Simulation summary

Compound & Symmetry & Case & Theory & Result \\
\hline
Ba$_{6}$SiGeO$_{2}$ & I-42m & uniaxially strained by +1.5% along [110] & DFT-r2SCAN & lattice constant a 7.607 Å; lattice constant c 10.75 Å; theoretical density 5.110 g/cm³; mean nearest-neighbor separation 2.859 Å; shortest Ge nearest-neighbour distance 3.431 Å; maximum distance from Ge to its first-shell neighbors 3.803 Å \\
C$_{18}$H$_{12}$AgS$_{12}$ & P-1 & - & DFT (LDA) & formation enthalpy 0.06 eV/atom \\